Simulation summary

GFN1-xTB (tight binding) gives ordered Ge0.0625Si0.9375 [Amm2] ((010) plane strained biaxially by +1.5%) an electron band mass of 0.37 m0.
r2SCAN gives InAlSb2 [P3m1] (-1.5% biaxial strain in the (0001) plane) (remark: doubtful) an electron band mass of 0.17 m0.
mBJ predicts that Al2PAs [P3m1] (+1.2% shear strain between [1-100] and [0001]) (remark: doubtful) has an electron band mass of 0.35 m0.
mBJ gives YAlN2 [P3m1] an electron band mass of 0.32 m0.
PBEsol gives Pb3HgS3Se [Pm] (remark: doubtful: the gap is so narrow that the bands may be inverted) an electron band mass of 0.38 m0.
PBEsol predicts that La2ZnSnO6 [R-3] has an electron band mass of 0.54 m0.
PBE+D3(BJ) gives ordered In0.5Ga0.5S [P-6m2] an electron band mass of 0.16 m0.
r²SCAN+D3(BJ) gives CaMg2Bi2 [P-3m1] an electron band mass of 0.29 m0.
r2SCAN gives Li3SrAlTe4 [P-43m] ((001) plane strained biaxially by -2%) an electron band mass of 0.34 m0.
WC predicts that ordered AlP0.75As0.25 [Amm2] has an electron band mass of 0.30 m0.
SCAN predicts that a 2D form of ordered GaSe0.75S0.25 (in-plane ε_xx = ε_yy = -0.5%) has an electron band mass of 0.30 m0.
r²SCAN+rVV10 gives KBiTi2O6 [I-42m] (remark: doubtful) an electron band mass of 1.23 m0.